Calculated properties

When a neutral gold vacancy defect (Vac(Au)) (site 2 of 3) in Au₅In in P2/m (36-atom cell, Au-rich growth conditions) is calculated with BEEF-vdW (remark: doubtful: it includes the strain energy of another functional's geometry), the E_f is -0.05 eV.
We ran PET-MAD-S 1.6 (machine-learned potential) on the (100) surface of Ge2Si3 in C2/c (8.7 Å film, hydrogen-capped) and found that its γ (relative to bulk and molecular H₂) is 0.471 J/m2.
When a cobalt-for-iridium substitution (Co(Ir)) in A15 V₃Ir (substituted fraction x = 1/8) is calculated with PBEsol, the density of states within about 0.4 eV of the Fermi energy is 0.859 states/eV per atom.
We ran rev-vdW-DF2 on a neutral B interstitial in Nb5B2As in Fmmm (32-atom cell) and found that its density of states within about 0.4 eV of the Fermi energy is 0.367 states/eV per atom.
When a carbon-for-nitrogen substitution (C(N)) (next to 3 Hf, 2 N and 3 Ti) in HfZrTiN₃ in P-6m2 (substituted fraction x = 1/24) is calculated with r2SCAN, the substitution energy E_sub is 1.79 eV.
We ran PBEsol+D3(BJ) on Cd₃S₂Te(100) surface in Imm2 (film 8.5 angstroms in thickness) and found that its IP is 5.76 eV.
We ran HSE06 on an arsenic-for-silicon substitution (As(Si)) in hexagonal WSi₂ (dopant: As, 16.7%) and found that its calculated energy of the lowest unoccupied state relative to the highest occupied state is 0.000 eV.
We ran PBEsol on a neutral germanium vacancy defect (Vac(Ge)) in Sr₂Ga₂Ge in C2/m (30-site supercell) and found that its density of states within about 0.4 eV of the Fermi energy is 0.498 states/eV per atom.
When AgCrTiS₄ in P2 is calculated with GAM, the maximum local spin moment is 3.100 μB.
We ran MACE-MPA-0 (machine-learned potential) on Sr₂Ni₃ in P-3m1 and found that its heat of formation is -0.07 eV/atom.
When Sr₄HgPb₂ in R-3m is calculated with PBEsol, the volume is 36.4 A^3/atom.
We ran HSE06 on SrLa₂Sn₂ in P4/mbm (remark: doubtful: it includes the strain energy of another functional's geometry) and found that its heat of formation is -0.76 eV/atom.